* ordered Ga0.5Al0.5As0.5Sb0.5 (11-20) (P3m1), 6.3 Å thick film: HSEsol computed electronic band gap 1.00 eV
* ordered Sn0.5Ge0.5O2 (100) (Cmmm), 9.7 Å thick film: WC computed electronic band gap 0.33 eV
* w-BN (P63mc), (11-20) surface, 7.6 Å film: HSE03 computed electronic band gap 5.14 eV; vs measured: bulk BN (hexagonal, P63/mmc): band gap 6.4 eV (approximate)
* Fe5Ni3B4 (Pm): DFT-LDA computed electronic band gap 0.00 eV